Formula, Space group, Functional, Lowest optical phonon at the zone centre (negative if imaginary) [cm⁻¹]
molybdenum disulphide, "R-3m, no. 166", r2SCAN+rVV10, 207.6